Simulation summary

HSE06 predicts that a cubic BaBiHgNa(110) slab in F-43m, #216 (14.1 Å thick film) has a calculated smallest direct gap of 0.843 eV.
LDA predicts that the (010) surface of Pd2Au3In8 in Cmmm (13.0 Å film) has a workfunction of 4.48 eV.